Calculated properties

Pt5Cu2Au in Pbam by r2SCAN → interband ε2 (0.5 eV) 152, interband ε2 (0.75 eV) 93, interband ε2 (1 eV) 54, interband ε2 (1.25 eV) 35, interband ε2 (1.5 eV) 28, interband ε2 (2 eV) 21
Sc6MgPt5 in Immm by r2SCAN → interband ε2 (3 eV) 6.4, interband ε2 (5 eV) 14